Calculations on the reaction Al(acnac)2* + Hacnac(g) → Al(acnac)3* + H* (on O) (acnac = 4-iminopent-2-en-2-olate) at a top Al atom (originally bonded to 3 O) on bare amorphous Al2O3 (1.11 nm² cell) with rev-vdW-DF2//r2SCAN+rVV10 (remark: not checked against measurements; a state may be metastable; crowded by its periodic images; one patch of a glass that a learned potential made) yield a reaction energy for uptake of the ligand of -0.84 eV.

With HSE06-D3(BJ)//r2SCAN+rVV10, we obtain for the reaction HfBr* + F* + HBr(g) → HfBr2* + HF(g) at a top Hf atom (originally bonded to 5 F and 1 O) on a-HfO<sub>2</sub> with 6.7 F/nm² (cell area 1.19 nm²) (remark: not checked against measurements; a state may be metastable; one patch of a glass that a learned potential made; the surface is metastable, as it has a lower form) a reaction energy for uptake of the ligand of 0.12 eV.